[r²SCAN] monoclinic ScGaSe₂O₆F₂ (Pm, #6): average high-frequency dielectric constant = 3.311, long-wavelength index of refraction (isotropic average) = 1.820
[MACE-MPA-0+D3(BJ) (machine-learned potential)] tetragonal LiBSnO₄ (I-4, #82): G_H = 34.30 GPa, Hill-averaged Young's modulus = 90.07 GPa, elastic constant C11 = 141.2 GPa, elastic constant C12 = 48.75 GPa, elastic constant C13 = 64.01 GPa, elastic constant C33 = 94.56 GPa
[r²SCAN] orthorhombic Pb₅Ge₂Si₃ (Imm2, #44): ρ_calc = 7.010 g/cc, mean NN distance = 2.650 Å, unit-cell parameter a = 3.828 Å, b = 4.088 Å, unit cell dimension c = 38.31 Å, average distance from the Pb site to its 4 nearest neighbors = 3.047 Å
[LDA] orthorhombic CaMg₂CdO₄ (Cmmm, #65) (remark: doubtful: it includes the strain energy of another functional's geometry): mixing enthalpy with respect to Cmmm Mg₃CdO₄ and Cmmm Ca₃CdO₄ = 103.8 meV per atom
[PET-OMAD-S (machine-learned potential)] tetragonal CaAlSb (I4/mmm, #139): elastic constant C44 = 12.60 GPa, Hill-averaged Poisson ratio = 0.321, v_L (polycrystal) = 4.041 km s⁻¹, transverse elastic wave velocity in the polycrystal = 2.074 km s⁻¹, elastic Debye temperature θ_D = 238.8 K
[r2SCAN+SOC] CaMgAgAuZn (C2221): N(E) within ~0.2 eV of E_F = 0.444 states/eV per atom
[GGA-PBEsol] triclinic CuMg₂As₂O₈ (P-1, #2): formation energy from the elements = -1.70 eV atom⁻¹
[GGA-PBEsol] trigonal Ca₃Ga₃Ge₂SbO₁₄ (P321, #150): formation energy from the elements = -2.21 eV atom⁻¹
[r²SCAN] tetragonal W₂TaAl (P4₂/mmc, #131): formation energy from the elements = -0.14 eV atom⁻¹
[GGA-PBEsol] Ca2Pt3Zn (R-3m): atomic volume = 18.0 Å3/atom
[BLYP] trigonal Sc₃InGa₂N₆ (P3m1, #156): electron effective mass = 0.31 m₀
[r²SCAN] Ga2Al2N3Sb (Cmm2) (remark: without LO-TO splitting): highest optical phonon frequency at Γ = 547 cm⁻¹
[HSE] monoclinic TaWMo₂ (C2/m, #12): computed electronic band gap = 0.00 eV
[r2SCAN+D3(BJ)] hexagonal YFI₂ (P6₃/mmc, #194), -3% equibiaxial strain in (11-20) (remark: without LO-TO splitting): highest optical phonon frequency at Γ = 320 cm⁻¹
[HSE] rhombohedral dimolybdenum nitride (R-3m, #166), P = 2 GPa: lowest q = 0 optical phonon frequency ν_opt (minus sign if imaginary) = 134.7 cm⁻¹
[r²SCAN] tetragonal FePt₂Ni (P4/mmm, #123): atomic volume = 13.5 Å3/atom
[LDA] cubic LaZnCu₄ (F-43m, #216): formation energy from the elements = -0.14 eV atom⁻¹
[optB88-vdW] Ta3Sn (Cmmm): computed electronic band gap = 0.00 eV [experiment: Ta3Sn (A15, Pm-3n): band gap 0 eV (a metal, no gap)]
[HSE] tetragonal CaLiSn (I4/mmm, #139), in the CaLiBi lattice: computed electronic band gap = 0.00 eV
[bond-order (force field)] hexagonal zinc telluride (P6₃mc, #186), shear strain of +2.25% between the [1-100] and [11-20] directions: strain energy = 0.909 meV per atom, τ_shear = 0.474 GPa
[BLYP] rock-salt InN (Fm-3m): N(E) within ~0.4 eV of E_F = 0.190 states/eV per atom
[r²SCAN] orthorhombic LiSiNO (Pmmn, #59), in the LiTiNO lattice: average high-frequency dielectric constant = 4.218, long-wavelength index of refraction (isotropic average) = 2.054
[PBEsol+D3(BJ)] rhombohedral CaLaNO (R3m, #160): computed electronic band gap = 1.76 eV
[r²SCAN] orthorhombic Sc₂Zn (Cmcm, #63): formation energy from the elements = -0.27 eV atom⁻¹
[GW (G₀W₀@r2SCAN)] Na2PdClBr3 (Amm2): computed electronic band gap = 2.99 eV
[GGA-PBEsol] tetragonal Co₃TlAl₂ (P4/mmm, #123): N(E) within ~0.2 eV of E_F = 0.509 states/eV per atom, G_H = 84.77 GPa, Hill-averaged Young's modulus = 217.8 GPa, elastic constant C11 = 286.6 GPa, elastic constant C12 = 106.0 GPa, elastic constant C13 = 122.7 GPa
[HLE17] trigonal TeAsBr (P3m1, #156): hole effective mass (harmonic mean over directions) = 0.869 m₀
[MACE-MPA-0+D3(BJ) (machine-learned potential)] hexagonal yttrium(III) oxide (P-3m1, #164), shear strain of +3.6% between the [0001] and [11-20] directions: strain energy = 4.841 meV per atom, τ_shear = 3.171 GPa
[GGA-PBEsol] orthorhombic Ti₄Bi₂Sb₅As (Amm2, #38), -1.2% equibiaxial strain in (010) (remark: without LO-TO splitting): highest optical phonon frequency at Γ = 292 cm⁻¹
[HSE] β1-Cu₃Al (Fm-3m, #225), -0.75% uniaxial strain parallel to [111]: computed electronic band gap = 0.00 eV
[GGA-PBEsol] monoclinic Ga₄Al₃N₅AsP (Cm, #8): formation energy from the elements = -0.56 eV atom⁻¹
[WC] hexagonal IrC (P6₃/mmc, #194), in the IrB lattice (remark: doubtful): average band velocity magnitude at E_F = 3.335 10⁵ m/s